{"formula": "Sc2Ir3Zn", "sg": "P-3m1", "xc": "PET-OMat-S (machine-learned potential)", "bulk modulus K [GPa]": 165}
{"formula": "Ni₂Fe₄TiHf₅", "sg": "I4/mmm", "xc": "r2SCAN+rVV10", "formation energy [eV per atom]": -0.2}
{"formula": "PtPdRhZr", "sg": "Pmmm", "xc": "HSE06", "polycrystalline transverse sound velocity [km s⁻¹]": 2.801, "ΘD (elastic) [K]": 372.6}
{"formula": "AuBa₂", "sg": "P3̄m1", "xc": "WC", "average DOS within approximately ±0.2 eV of the Fermi level [states/eV per atom]": 0.667, "Fermi velocity averaged over the Fermi surface [10⁵ m/s]": 5.004, "directionally averaged bare plasma frequency [eV]": 3.283, "bare in-plane plasma frequency ωp,ab [eV]": 3.173, "c-axis Drude plasma frequency [eV]": 3.494, "(ρλ)_avg over directions [10⁻¹⁶ Ω m²]": 24.55}
{"formula": "ZnRuNbHf", "sg": "I4/mmm", "xc": "LDA", "formation energy [eV per atom]": -0.2}
{"formula": "KRbTl2O2", "sg": "Cm", "case": "-1.6% biaxial strain in the (010) plane", "xc": "PBEsol+D3", "strain energy [meV per atom]": 1.988, "mean in-plane stress σ∥ (positive = tensile) [GPa]": -0.858}
{"formula": "ZnHgBe₂Se₄", "sg": "Cm", "case": "+3.6% shear strain between [100] and [010]", "xc": "EV93", "calculated Eg (direct) [eV]": 1.631}
{"formula": "NbTa₂Si", "sg": "Ama2", "case": "-1% biaxial strain in the (010) plane", "xc": "HSE03+SOC", "V/N [Å³ per atom]": 16}